DFT results

With RPBE on r²SCAN geometries, we obtain for substitutional niobium on an ruthenium site in a-Ru$_{72}$B$_{28}$ (mean over sites) (remark: not checked against measurements; a learned potential made the glass; some hops differ from the host atom's; only 2 sites gave a value; sites were chosen for an easy hop of the host's atom) a binding energy to a neighboring Ru vacancy (positive = attractive) of 0.21 eV.